Simulation summary

formula	system	theory	remark	result
glassy InGaZnO$_{4}$	O atom (neighbours Ga at 1.83 Å (which has 4 O), Zn at 1.98 Å (4 O), Zn at 2.10 Å (4 O), In at 2.23 Å (6 O)), pristine structure from quench run 8, 1 eV line broadening, absolute energy scale set by the measured peak of ZnO	r2SCAN with a full core hole	not checked against measurements; a learned potential made the glass	O K-edge absorption cross section at the 1st of 3 peaks 0.92 Mb; cross section at the 2nd of 3 maxima in the O K-edge NEXAFS 1.11 Mb; O K-edge absorption cross section at the 3rd of 3 peaks 0.43 Mb
fourth transition state in the aqueous cleavage of the Ge-O bond of Ge(OGeH3)(OH)2-OGeH3 (a cluster model of GeO2) by water	3 further explicit waters, in pure water, associative path; at this point: Ge-O breaks	B3LYP-D4/C-PCM	-	Ge–O distance to the leaving group 2.408 Å; imaginary frequency magnitude 80 1/cm